1. monoclinic ZnMgSi2Sb2As2 (space group C2, no. 5): PBEsol+U hole conductivity effective mass (directional harmonic mean) 0.152 m_0, GH 27.85 GPa, Hill Young's modulus EH 71.96 GPa, highest phonon frequency at q = 0 for the cell used in the calculation 361.0 cm-1, mixing enthalpy with respect to I212121 MgSiSbAs and I212121 ZnSiSbAs 11.65 meV atom⁻¹, Poisson's ratio (Voigt–Reuss–Hill average) 0.292
2. orthorhombic CdRb2FCl3 (space group Immm, no. 71): r2SCAN+D3(BJ)-ATM hole conductivity effective mass (directional harmonic mean) 1.134 m_0
3. monoclinic Ga4P2SbAs (space group Pm, no. 6): TASK hole conductivity effective mass (directional harmonic mean) 0.218 m_0
4. monoclinic Sr5BaS2Te2Se2 (space group Pm, no. 6): r²SCAN hole conductivity effective mass (directional harmonic mean) 0.485 m_0, GH 26.51 GPa, Hill Young's modulus EH 65.57 GPa, mixing enthalpy with respect to P2/m Ba3STeSe and P2/m Sr3STeSe 10.53 meV atom⁻¹, Poisson's ratio (Voigt–Reuss–Hill average) 0.237, longitudinal wave velocity of the polycrystalline aggregate 4.176 km/s
5. monoclinic ordered GaTe0.5S0.5 (space group C2/m, no. 12): LDA hole conductivity effective mass (directional harmonic mean) 0.282 m_0
6. monoclinic HfBaAsPO8 (space group Cm, no. 8): PBEsol (remark: doubtful) hole conductivity effective mass (directional harmonic mean) 3.877 m_0
7. trigonal tin dioxide (SnO2) (space group P-3m1, no. 164), nanosheet, 2-layer: optB88-vdW (remark: doubtful) hole conductivity effective mass (directional harmonic mean) 4.463 m_0
8. half-Heusler SnCoTa: TASK hole conductivity effective mass (directional harmonic mean) 1.153 m_0
9. orthorhombic Zn2HgMgCd4Te8 (space group Imm2, no. 44): r²SCAN hole conductivity effective mass (directional harmonic mean) 0.255 m_0, mixing enthalpy with respect to Amm2 Cd2HgZnTe4 and Amm2 Cd2MgZnTe4 0.620 meV atom⁻¹
10. monoclinic Sb6SeTe8 (space group C2/m, no. 12), nanosheet, 2-layer: rev-vdW-DF2 hole conductivity effective mass (directional harmonic mean) 0.265 m_0
11. Ac4Cd4As3PO4 (space group I4mm): r²SCAN hole conductivity effective mass (directional harmonic mean) 0.330 m_0, mixing enthalpy with respect to P4/nmm AcCdPO and P4/nmm AcCdAsO 0.943 meV atom⁻¹
12. monoclinic YCaO2Cl (space group C2/m, no. 12): r²SCAN (remark: doubtful) hole conductivity effective mass (directional harmonic mean) 1.818 m_0